Within ωB97M(2) with measured sublimation enthalpies and rev-vdW-DF2's formation energy of the solid, the reaction Ti(N(CH3)2)4(g) + 7 AlH3(N(CH3)3)(g) → Al3Ti(s) + 4 AlH2(N(CH3)2)(g) + 7 N(CH3)3(g) + 13/2 H2(g) (remark: the same calculation in ωB97M-V missed its lab check) is found to have a ΔHr at 298 K of 2.42 eV.
H2 adsorbed on clean Pt(111) (1.07 nm² supercell) was studied in r²SCAN+rVV10 (remark: its electronic state is in doubt), where its minimum interatomic distance between H of the adsorbed molecule and Pt of the substrate surface equals 2.55 angstrom and its adsorbate net charge from Bader analysis equals -0.01 e.
An O atom (bonded to 1 In, 1 Ga and 1 Zn at 1.83 to 2.10 Å) in amorphous multicomponent oxide with In, Ga and Zn cations in a mole ratio of 1:1:2 (undefected host, quenched structure no. 2) was studied in r2SCAN meta-GGA (remark: such values missed their lab check; a learned potential made the glass; the sign means little, as η is near 1), where its ¹⁷O quadrupole coupling C_Q (eQV_zz/h) equals -3.79 MHz and its EFG asymmetry parameter η equals 1.
Within r2SCAN meta-GGA, Sr2Bi3 (space group Pnna) (crystal structure from r²SCAN, lattice constants ordered c < b < a) (remark: without dispersion, so weakly bound layers or chains may lie too far apart) is found to have a (ρ₀λ)_a, constant mean free path of 144 ×10⁻¹⁶ Ω m², a resistivity–mean free path product for transport along b, constant-λ approximation of 29.5 ×10⁻¹⁶ Ω m², a ρ₀λ product along c (constant mean free path approximation) of 32.1 ×10⁻¹⁶ Ω m² and a resistivity × mean free path (constant MFP, based on direction-averaged conductivity) of 41.7 ×10⁻¹⁶ Ω m².
ScRh3 (space group Pm-3m) was studied in r²SCAN+SOC (remark: not checked against measurements), where its combined area of the spin-up and spin-down Fermi surfaces equals 40.3 Å⁻², its vF (Fermi-surface average) equals 5.12 ×10⁵ m/s and its electronic density of states at the Fermi energy, N(EF) equals 0.922 states/(eV atom).
Within GGA-PBEsol, antisite disorder in Pt2Al3 (space group P-3m1) (long-range order parameter 0.75, where 1 is ordered and 0 random) is found to have a calculated density of 9.65 g/cc and a (V − V_perfect)/V_perfect at equal number of lattice sites (uncertainty ≥ 0.5 pp) of 2.2 %.
Ti on Hf's site in a stack of monoclinic HfO2(010) between TiN(001) electrodes with 3.7 more O per nm² (10.6 Å from the electrode's outer plane at interface 2, in the monoclinic HfO2, at a site bonded to 7 O, 9.4×10¹³ per cm²) was studied in HSE06 hybrid DFT (remark: one site in one model; a hybrid's energy for a metal is a doubtful reference; not checked against measurements), where its formation energy at the electrode's Fermi level (against hcp Ti and hcp Hf) equals 1.71 eV.
Ge (Fd-3m) doped with 1.85 at.% substitutional Al (8.1×10²⁰ cm⁻³) (periodic charge-neutral doping, pristine r2SCAN lattice constants, SOC not included, using the L-valley conduction band edge) was studied in r2SCAN meta-GGA (remark: not checked against measurements), where its valence band maximum minus Fermi energy for the pristine crystal with an equal number of holes in the rigid-band picture equals 0.364 eV and its density of states at EF with the host bands unperturbed and EF shifted to give the same hole concentration equals 3.7e+21 per eV per cm³.